Computed values

[DFT-LDA] HgPb2SSe2 [Imm2, No. 44]: average volume per atom = 24.6 Å³/atom
[DFT-LDA] BrI2La [Cmcm, No. 63], (010)-plane biaxial strain: -3%: theoretical Eg = 1.98 eV